formula & case & theory & remark & Arrhenius activation energy at 250 °C, relative to the adsorbed state [eV] & common logarithm of the forward reaction rate coefficient (per second, from the adsorbed state) at 250 °C & common logarithm of the rate coefficient for the reverse process (per second) at 250 °C & log10 of the site-normalised forward rate (s⁻¹) at 250 °C, reverse step neglected \\
\hline
methylated amorphous SiO2 (a model of SiOCH), with 2.8 Si-CH3 and 1.4 OH per nm² & reaction [C4H10O3Si]H* + RuO4 → [C4H10O3Si]ORuO2(OH)* at a full inhibitor layer of butyltrihydroxysilane (bound by Si(nBu)(OH)3 → SiC4H11O3* + H*; 2.8 per nm²), 1.45 nm² cell, gas at 10 Pa & transition-state theory on ωB97M-V//r2SCAN+rVV10 & not checked against measurements; an unconfirmed saddle; its electronic state is in doubt; one patch of a glass that a learned potential made; the slab may have a lower form; with estimated vibrations & 1.02 & 2.6 & -11.7 & -4.8 \\